Rh monomer on Ti(0001); GGA-PBEsol (remark: the program warned about an electronic state); closest Ti separation at the diffusion saddle point (lowest-barrier hop) 2.29 Å; z_TS − z_top(clean) for the lowest-barrier hop 1.65 Å; absolute Hirshfeld spin moment of the adatom at the saddle point of the easiest hop 0.00 μB
single Pt adatom on bare Ti-terminated TiN(111); rev-vdW-DF2 (remark: the program warned about an electronic state); closest Ti separation at the diffusion saddle point (lowest-barrier hop) 2.42 Å; z_TS − z_top(clean) for the lowest-barrier hop 1.88 Å; net Bader charge at the saddle point of the lowest-energy hopping path -1.11 e; absolute Hirshfeld spin moment of the adatom at the saddle point of the easiest hop 0.02 μB